Computed values

When Cd3MgS2Se2 (space group No. 156) is calculated with revPBE, the hole effective mass mh* harmonically averaged over directions is 0.393 mₑ.

When Ga2B2N3P (space group No. 25) (P = 2 GPa) is calculated with LDA (remark: doubtful), the hole effective mass mh* harmonically averaged over directions is 1.159 mₑ.